Simulation summary

According to r²SCAN+D3(BJ), an isolated sheet of PbHgTe2 (bilayer, 0° twist, Te atop Te) has an a-axis lattice constant of 4.547 angstrom, a mean NN distance of 2.888 angstrom, a vertical height h between the lowest and highest atoms of 14.76 angstrom and a vertical separation of the two layer centers of 9.394 angstrom.
According to rev-vdW-DF2, an isolated sheet of SrPbPI has an a-axis lattice constant of 4.276 angstrom, a mean NN distance of 2.993 angstrom and a vertical height h between the lowest and highest atoms of 5.301 angstrom.